DFT results

Formula	Space group	Theory	Remark	Mixing energy relative to AgBSe2 and AgBTe2 in the I-42d structure [meV atom⁻¹]
AgBTeSe	I2_12_12_1	LDA	doubtful: the cell and its end members may not have kept one structure	6.714
Ag2B2Te3Se	C2	PBEsol	doubtful: the cell and its end members may not have kept one structure	7.733